Computed values

| crystal | symmetry | system | theory | remark | result |
|---|---|---|---|---|---|
| monoclinic ScSeF | No. 12 | +1.5% (001) biaxial strain | LMBJ | - | theoretical band gap E<sub>g</sub> 2.54 eV |
| tetragonal SrAuPdSi<sub>2</sub> | No. 119 | - | hybrid DFT (HSE06) | without LO-TO splitting | maximum zone-center phonon frequency (no LO-TO splitting) 348 1/cm |
| tetragonal CoPd<sub>2</sub>Al<sub>3</sub> | No. 123 | - | HISS | doubtful: it relaxed to a cell whose proportions differ from the given one's by over 8% | average DOS within approximately ±0.4 eV of the Fermi level 0.192 states/eV per atom; spin polarization around the Fermi energy -0.03 %; largest local magnetic moment (spin contribution) 1.674 Bohr magnetons |
| tetragonal Ti<sub>4</sub>N<sub>5</sub> | No. 87 | - | TM | - | cell volume per atom 10.2 Å³/atom |
| tetragonal Al<sub>2</sub>Pd<sub>3</sub>Zn | No. 123 | at the lattice parameters of Mg<sub>2</sub>Pd<sub>3</sub>Zn | r2SCAN+SOC | - | theoretical band gap E<sub>g</sub> 0.00 eV |
| trigonal K<sub>3</sub>Cl<sub>2</sub>Br | No. 164 | - | SevenNet-0+D3(BJ) (machine-learned potential) | - | cell volume per atom 32.1 Å³/atom |
| trigonal ScAgTe<sub>2</sub> | No. 164 | - | DFT (PBEsol) | - | C44 24.03 GPa; Hill-averaged Poisson ratio 0.338; v<sub>L</sub> (polycrystal) 3.711 km s⁻¹; aggregate shear-wave velocity V<sub>S</sub> 1.838 km s⁻¹; Debye temperature from elastic constants 209.7 K |
| CaNi4O8 | R-3m | -1% uniaxial strain along [0001] | v2-sregTM | - | average DOS within approximately ±0.4 eV of the Fermi level 0.427 states/eV per atom; spin polarization around the Fermi energy 26.37 %; largest local magnetic moment (spin contribution) 1.536 Bohr magnetons |
| SnPtS4 | P-3m1 | at 1 GPa | r2SCAN+D3(BJ) | - | ΔV/V -3.050 % |
| tetragonal In<sub>4</sub>P<sub>2</sub>AsSb | No. 115 | - | PET-OMAD-S (machine-learned potential) | - | bulk elastic modulus 54 GPa |
| tetragonal HfSi<sub>3</sub>C<sub>4</sub> | No. 115 | - | DFT (PBEsol) | doubtful | directional harmonic mean hole mass ⟨1/m<sub>h</sub>*⟩⁻¹ 0.733 mₑ |
| monoclinic Cs4HFBr2 | No. 10 | - | DFT (r2SCAN) | - | cell volume per atom 38.1 Å³/atom |
| BaCaPtO3 | C2/m | - | DFT (PBEsol) | - | directional harmonic mean hole mass ⟨1/m<sub>h</sub>*⟩⁻¹ 1.489 mₑ; G<sub>Hill</sub> 51.52 GPa; aggregate Young's modulus Y (VRH) 133.9 GPa; Hill-averaged Poisson ratio 0.299; v<sub>L</sub> (polycrystal) 4.828 km s⁻¹ |
| trigonal LaY<sub>2</sub>Cd<sub>3</sub> | No. 164 | - | PET-MAD-S 1.6 (machine-learned potential) | - | G<sub>Hill</sub> 22.57 GPa; aggregate Young's modulus Y (VRH) 59.87 GPa; highest Γ-point phonon frequency of the simulation cell 125.9 1/cm; LaCd–YCd mixing energy (Pm-3m endmembers as reference) 8.891 meV atom⁻¹; Hill-averaged Poisson ratio 0.326; v<sub>L</sub> (polycrystal) 3.640 km s⁻¹ |
| rhombohedral Ga<sub>2</sub>Al<sub>3</sub>P<sub>2</sub>N<sub>3</sub> | No. 160 | - | DFT (r2SCAN) | - | average DOS within approximately ±0.2 eV of the Fermi level 0.059 states/eV per atom |
| MoPt | P4/mmm | - | vdW-DF2 | - | average DOS within approximately ±0.2 eV of the Fermi level 1.086 states/eV per atom; average band velocity magnitude at E<sub>F</sub> 3.898 10⁵ m/s |